First-principles data

Within rev-vdW-DF2//r2SCAN+rVV10, HBr-covered Si(111)-(2×2) adatom–rest-atom reconstruction (3.9 HBr per nm², starting from the bare surface) (1.53 nm^2 surface supercell) (remark: a rebuilt layer, which a real surface needn't reach; r2SCAN+rVV10 missed its lab check on level shifts) is found to have an E_vac(modified) − E_vac(unmodified), each relative to the potential deep in the slab of 0.33 eV.
Within RPBE//r2SCAN+rVV10, F/H-terminated GaN(101̄0) (F on every top Ga, H on every top N) in which 2.0 N nm⁻² have each been exchanged for 3 F (0.99 nm^2 surface supercell) (remark: a rebuilt layer, which a real surface needn't reach) is found to have an E_vac(modified) − E_vac(unmodified), each relative to the potential deep in the slab of 0.81 eV.
a reconstructed α-cristobalite SiO₂(101) with NH₂, after replacing 3.7 NH₂ per nm² by F (1.63 nm^2 surface supercell) was studied in rev-vdW-DF2//r2SCAN+rVV10 (remark: the surface is metastable, as it has a lower form), where its E_vac(modified) − E_vac(unmodified), each relative to the potential deep in the slab equals 1.85 eV.
initially bare diamond(100), with symmetric dimers (2×1), after adsorbing 4.0 HCl per nm² (1.01 nm^2 surface supercell) was studied in HSE06//r2SCAN+rVV10 (remark: r2SCAN+rVV10 missed its lab check on level shifts; r2SCAN+rVV10's magnetism here may be an artefact), where its E_vac(modified) − E_vac(unmodified), each relative to the potential deep in the slab equals -0.31 eV.
Within RPBE//r2SCAN+rVV10, a rearranged form of hydroxylated hexagonal La2O3(0001), with OH, after replacing 2.5 OH per nm² by Cl (1.20 nm² cell) (remark: a rebuilt layer, which a real surface needn't reach) is found to have an E_vac(modified) − E_vac(unmodified), each relative to the potential deep in the slab of 0.99 eV.
hydroxylated MgO(111), with 13.1 bridging OH per nm², after adsorbing 6.6 HCl per nm² (0.92 nm² cell) was studied in r2SCAN+rVV10 (remark: a rebuilt layer, which a real surface needn't reach), where its E_vac(modified) − E_vac(unmodified), each relative to the potential deep in the slab equals 3.92 eV.
H-passivated 4H-SiC(0001̄), one H per surface C, after H→Cl exchange of 12.2 atoms per nm² (0.98 nm^2 surface supercell) was studied in r2SCAN+rVV10 (remark: a rebuilt layer, which a real surface needn't reach; on the hexagonally stacked one of this polytype's two terraces; this method missed its lab check on level shifts), where its E_vac(modified) − E_vac(unmodified), each relative to the potential deep in the slab equals 2.77 eV.
the initially bare TiO₂-terminated tetragonal SrTiO₃(001) surface with 2 Cl in place of each of 2.5 O per nm² (1.21 nm^2 surface supercell) was studied in HSE06//r2SCAN+rVV10, where its E_vac(modified) − E_vac(unmodified), each relative to the potential deep in the slab equals 1.80 eV.
F-substituted AlN(0001) (3.0 N per nm² → 3 F each, F/Al_top = 3/4) (1.00 nm^2 surface supercell) was studied in HSE06//r2SCAN+rVV10 (remark: a rebuilt layer, which a real surface needn't reach; the polar slab has an unscreened field), where its E_vac(modified) − E_vac(unmodified), each relative to the potential deep in the slab equals 0.49 eV.
initially bare m-ZrO₂(1̄11) after adsorption of 3.0 HF/nm² (1.33 nm^2 surface supercell) was studied in rev-vdW-DF2//r2SCAN+rVV10 (remark: a rebuilt layer, which a real surface needn't reach), where its E_vac(modified) − E_vac(unmodified), each relative to the potential deep in the slab equals -0.23 eV.
Within r2SCAN+rVV10, germanium (100)-(2×1) with a single hydrogen on each dimer atom, after 4.7 H per nm² are replaced by bromine (1.28 nm^2 surface supercell) (remark: this method missed its lab check on level shifts) is found to have an E_vac(modified) − E_vac(unmodified), each relative to the potential deep in the slab of 1.12 eV.
hydroxylated bixbyite Y2O3(111), with 3.1 bridging OH per nm², after replacing 2.1 OH per nm² by Br (1.94 nm² cell) was studied in rev-vdW-DF2//r2SCAN+rVV10, where its E_vac(modified) − E_vac(unmodified), each relative to the potential deep in the slab equals 1.36 eV.
an initially adsorbate-free β-Si₃N₄(0001) surface in a rearranged configuration, carrying adsorbed Cl at 4.0/nm² (1.50 nm^2 surface supercell) was studied in RPBE//r2SCAN+rVV10 (remark: a rebuilt layer, which a real surface needn't reach), where its E_vac(modified) − E_vac(unmodified), each relative to the potential deep in the slab equals 0.18 eV.
initially bare Si₀.₅Ge₀.₅(100)-p(2×2) with buckled dimers after adsorption of 13.1 O per nm² (1.23 nm^2 surface supercell) was studied in r2SCAN+rVV10 (remark: a rebuilt layer, which a real surface needn't reach; one random arrangement of the alloy; this method missed its lab check on level shifts), where its E_vac(modified) − E_vac(unmodified), each relative to the potential deep in the slab equals -0.53 eV.
the clean InP(110) surface after uptake of 12.2 I atoms/nm² (1.47 nm^2 surface supercell) was studied in RPBE//r2SCAN+rVV10 (remark: a lower structure may exist; a rebuilt layer, which a real surface needn't reach; r2SCAN+rVV10 missed its lab check on level shifts), where its E_vac(modified) − E_vac(unmodified), each relative to the potential deep in the slab equals 0.85 eV.